1. L21 CrCo2Al, +0.5% biaxial strain in the (111) plane: PBEsol electronic density of states near the Fermi level (within about 0.2 eV) 0.972 states/eV per atom, ⟨v_F⟩ 1.268 10⁵ m/s, spin polarisation in the vicinity of the Fermi level 99.45 %, maximum atom-resolved spin moment 1.500 μ_B, energy difference ΔE with respect to the unstrained lattice 0.809 meV per atom, mean biaxial stress (tension positive) 2.355 GPa
2. tantalum niobium nitride TaNbN2 (space group C2/m, #12), +3% biaxial strain in the (001) plane: LDA electronic density of states near the Fermi level (within about 0.2 eV) 0.197 states/eV per atom